Calculated properties

With LDA, we obtain for the (311) facet of AlPt$_{3}$ (Pm$\bar{3}$m) (film 7.0 angstroms in thickness) a DOS near E$_{F}$ (about ±0.2 eV) of 0.719 states/eV per atom.